DFT results

monoclinic AlGeMg2 (P21/m, #11); r2SCAN; formation enthalpy -0.09 eV per atom
triclinic C12H12ClN3O5 (P-1, #2); r²SCAN+rVV10; formation enthalpy -0.22 eV per atom
Ti2VRh (P4/mmm); r2SCAN; formation enthalpy -0.50 eV per atom
K2ThCl6 (P21/c); r²SCAN+rVV10; formation enthalpy -2.46 eV per atom
triclinic C10H9N3OS (P-1, #2); r²SCAN+rVV10; formation enthalpy -0.08 eV per atom
monoclinic ClEuH2O2 (P21/m, #11); r2SCAN; formation enthalpy -2.01 eV per atom
triclinic C12H9BrN2 (P-1, #2); r²SCAN+rVV10; formation enthalpy -0.04 eV per atom
orthorhombic AsSTm (Pnma, #62); r2SCAN; formation enthalpy -1.77 eV per atom
Sr3In5 (Cmcm); r2SCAN; formation enthalpy -0.60 eV per atom
monoclinic La3Sn4Sr2 (P21/c, #14); r2SCAN; formation enthalpy -0.87 eV per atom
hexagonal RhScSn (P63/mmc, #194); r2SCAN; formation enthalpy -0.86 eV per atom
rhombohedral Ca3Cu8Ni (R-3m, #166); r2SCAN; formation enthalpy -0.11 eV per atom